{"formula": "monoclinic HfO2", "sg": "P21/c", "case": "Sc on Hf's site, net spin 2 μB at charge +1 and 1 μB at charge 0", "xc": "DD-r²SCAN", "remark": "the same atoms are lower as another defect; such values missed their lab check", "effective harmonic phonon energy of the q = +1 potential energy curve in the +1/0 configuration coordinate diagram [meV]": 29, "structural relaxation energy of the q = 0 state from the atomic positions of the q = +1 state [eV]": 1.31, "Huang–Rhys factor S for relaxation in charge state 0 from the geometry of charge state +1": 36, "effective harmonic phonon energy of the q = 0 potential energy curve in the +1/0 configuration coordinate diagram [meV]": 31}